DFT results

crystal, case, theory, remark, result
non-crystalline Ga-Zn oxide of metal composition Ga:Zn = 2:1, "O atom (bonded to 2 Ga and 2 Zn; 3.84 Å from the defect) at interstitial H (charge -1; as H on metal; nearest metals Ga at 1.6 Å, Zn at 2.5 Å, Zn at 3.0 Å, Zn at 3.1 Å and Zn at 3.2 Å)", LAK on r2SCAN geometries, such values missed their lab check; a learned potential made the glass; usually not the lowest form at this charge, quadrupole coupling C_Q of ¹⁷O 3.93 MHz
"CO neutral loss (Fe(CO)3(PF3)⁻ → Fe(CO)2(PF3)⁻, gas phase)", -, ωB97M-V//ωB97X-D3(BJ), not checked against measurements; the double hybrid and the other functionals disagree; a ground state's spin is unsure, dissociation energy at 0 K 1.95 eV